monoclinic In$_{3}$Ga$_{3}$N$_{5}$As in Cm, S replacing N (SN) (site 4 of 5), substituted fraction x = 1/15 by r2SCAN meta-GGA => density of states within about 0.4 eV of the Fermi level 0.082 states/eV per atom
cubic SnP$_{2}$ in Pa$\bar{3}$ by HSE06 hybrid DFT => density of states within about 0.4 eV of the Fermi level 0.143 states/eV per atom
tetragonal ordered AlP$_{0.8}$Sb$_{0.2}$ in I$\bar{4}$, (100) facet, slab thickness = 13.3 Å by HISS+SOC => calculated smallest direct gap 1.894 eV
ZrNi4Ag in F-43m by AM05 => density of states within about 0.4 eV of the Fermi level 0.785 states/eV per atom
orthorhombic perovskite CaVO$_{3}$, Cl replacing O (Cl$_\text{O}$) (5-fold site), 8.33% Cl-doped by GGA-PBEsol => density of states within about 0.4 eV of the Fermi level 0.428 states/eV per atom, spin polarisation near the Fermi level 43.80 %, net spin moment of the cell 3.885 μB, largest spin moment on one atom 0.806 μB
rhombohedral YPt$_{2}$Pd$_{3}$ in R$\bar{3}$m, (0001) facet, slab thickness = 7.0 Å by r2SCAN meta-GGA => mean distance to the nearest neighbour 2.803 Å, distance between the film's outermost nuclei 4.979 Å, shortest distance between two atoms 2.792 Å
orthorhombic HgP$_{2}$ in Pna2$_{1}$, (100) facet, slab thickness = 19.6 Å by HSE06 hybrid DFT => mean distance to the nearest neighbour 2.285 Å, distance between the film's outermost nuclei 17.53 Å, shortest distance between two atoms 2.169 Å
Sc2Mn3ZnCd3 in Cm by r2SCAN meta-GGA => density 7.447 g/cm³, mean distance to the nearest neighbour 2.645 Å, lattice constant a 8.645 Å, lattice constant b 4.865 Å, lattice constant c 8.088 Å, β of the conventional cell 120.5 °
inverse perovskite Sc$_{3}$InN, Sr replacing In (SrIn), substituted fraction x = 1/8 by r2SCAN meta-GGA => lattice constant a 4.504 Å, mean distance from the doped site to its 12 nearest neighbours 3.280 Å, change in volume per atom 2.690 %
tetragonal Y$_{4}$Rh in I$\bar{4}$2d, Pd replacing Rh (PdRh), substituted fraction x = 1/6 by GGA-PBEsol => density of states within about 0.4 eV of the Fermi level 1.250 states/eV per atom, largest spin moment on one atom 0.001 μB, spin polarisation near the Fermi level 0.02 %
hexagonal BaAlGe in P6$_{3}$/mmc, neutral Ge on the Al site (GeAl), 48-site supercell by r2SCAN meta-GGA => density of states within about 0.4 eV of the Fermi level 0.433 states/eV per atom
trigonal Pu$_{2}$TaRh$_{9}$ in P$\bar{3}$m1, (0001) facet, slab thickness = 6.8 Å by mBEEF (remark: doubtful: it includes the strain energy of another functional's geometry) => surface energy 1.8 J/m²
orthorhombic NbMoPt$_{4}$ in Pmmm, (110) facet, slab thickness = 9.1 Å by TASK => work function 4.8 eV
cubic Lu$_{2}$Sn$_{2}$O$_{7}$ in Fd$\bar{3}$m, La replacing Lu (LaLu), substituted fraction x = 1/8 by MACE-MPA-0 (machine-learned potential) => substitution energy 0.2 eV
triclinic Na$_{2}$Te$_{2}$AsPO$_{10}$ in P1 by GGA-PBEsol => volume 14 Å³ per atom
CaZn11 in I41/amd, Ag substituting for Zn (site 1 of 3), 1 in 22 by HSE06 hybrid DFT => density of states within about 0.4 eV of the Fermi level 0.185 states/eV per atom
YFeIrSi2 in I-4m2 by r2SCAN meta-GGA => density of states within about 0.2 eV of the Fermi level 0.407 states/eV per atom
Ru2Si in C2/m, (001) surface, 21.7 Å film by r2SCAN meta-GGA => density of states within about 0.2 eV of the Fermi level 0.643 states/eV per atom
La3ZnIn2 in P-3m1, (11-20) surface, 8.1 Å film by HISS => calculated band gap 0.0 eV
orthorhombic Ca$_{2}$Zn$_{7}$Cu$_{5}$Ge$_{4}$ in Fmm2 by r2SCAN meta-GGA => density 6.666 g/cm³, mean distance to the nearest neighbour 2.584 Å, lattice constant a 8.066 Å, lattice constant b 8.087 Å, lattice constant c 17.51 Å, mean distance from Cu to its 6 nearest neighbours 2.549 Å
rhombohedral Na$_{2}$TlSbI$_{6}$ in R3, neutral I vacancy (VI) (site 2 of 2), 30-site supercell by AM05 => calculated gap between filled and empty levels 0.598 eV
BaLaPd2Sb2 in P-3m1 by MACE-MPA-0 (machine-learned potential) => formation energy -1.0 eV per atom
tetragonal TaNi in P4/nmm by TM => density of states within about 0.2 eV of the Fermi level 0.537 states/eV per atom, mean Fermi velocity 4.304 10⁵ m/s
orthorhombic NiV$_{2}$O$_{6}$ in Amm2 by PBEsol+DMFT => largest lasting moment of a d shell in the paramagnet 1.854 μB, largest instantaneous moment of a d shell 1.901 μB
orthorhombic YCuO$_{3}$ in Pnma, (100) facet, slab thickness = 9.3 Å by r2SCAN meta-GGA => ionization energy 6.1 eV
tetragonal NiSe in P4$_{2}$/mnm, (110) facet, slab thickness = 9.1 Å by HSE06 hybrid DFT => work function 4.9 eV
triclinic ordered In$_{0.8}$Al$_{0.2}$As$_{0.6}$Sb$_{0.4}$ in P1, Pb replacing In (PbIn) (site 2 of 4), substituted fraction x = 1/12 by MACE-MPA-0+D3(BJ) (machine-learned potential) => substitution energy 0.8 eV
Mn2CuAs2O8 in P-1, (001) surface, 12.3 Å film by r2SCAN meta-GGA => electron affinity 5.7 eV
orthorhombic GeSi$_{5}$ in Pmn2$_{1}$, (010) facet, 11.6 Å thick hydrogen-passivated film by HSEsol => electron affinity 3.5 eV
monoclinic Na$_{2}$Cu$_{2}$ZrS$_{4}$ in C2/m, (001) facet, slab thickness = 13.0 Å by vdW-DF-cx => ionization energy 2.8 eV
rhombohedral Cd$_{2}$Zn$_{5}$Te$_{7}$ in R3m, neutral Cd vacancy (VCd) (site 1 of 2), 42-site supercell by OFR2 => calculated widest gap near the Fermi level 0.871 eV, calculated gap between filled and empty levels 0.000 eV
monoclinic PbCd$_{3}$S$_{4}$ in Cm by PET-OMAD-S (machine-learned potential) => volume 25 Å³ per atom